Computed values

PET-OMat-S (machine-learned potential) gives Ni4Au3 [I4/mmm] a mean atomic volume of 13.8 Å^3/atom.

MACE-MPA-0 (machine-learned potential) gives Co3Ge2 [C2/m] a mean atomic volume of 12.9 Å^3/atom.

PBEsol gives Ta5VCr2 [I4/mmm] a mean atomic volume of 15.5 Å^3/atom.

PBEsol predicts that Pd2Ni3GeSi3 [Amm2] has a mean atomic volume of 12.8 Å^3/atom.

MACE-MPA-0 (machine-learned potential) gives NbCrW2Os12 [P3m1] a mean atomic volume of 14.7 Å^3/atom.

r²SCAN predicts that AgAu3Ga4O8 [R-3m] has a mean atomic volume of 12.0 Å^3/atom.

PET-OMAD-S (machine-learned potential) predicts that Y2Sc2Ge2N [I4/mmm] has a mean atomic volume of 19.4 Å^3/atom.

HSE06 predicts that GaAlTe3 [Cc] has a mean atomic volume of 32.2 Å^3/atom.

PBEsol predicts that NbAu4 [I4/m] has a mean atomic volume of 17.0 Å^3/atom.

PBEsol predicts that Co3Si [I4/mcm] has a mean atomic volume of 10.3 Å^3/atom.

PBEsol gives CsK2Br3 [Immm] a mean atomic volume of 39.2 Å^3/atom.

SevenNet-l3i5 (machine-learned potential) predicts that AgZnPSO3 [P1] has a mean atomic volume of 16.7 Å^3/atom.

PBEsol predicts that YNi4GaAl2 [R-3m] has a mean atomic volume of 14.1 Å^3/atom.

PBEsol predicts that TlPO3 (thallium(I) metaphosphate) [P21/c] has a mean atomic volume of 16.3 Å^3/atom.

r²SCAN predicts that CaCoS2 [Pmmn] has a mean atomic volume of 18.0 Å^3/atom.

PBEsol predicts that Zr2Sn2FeNi [P4212] has a mean atomic volume of 17.3 Å^3/atom.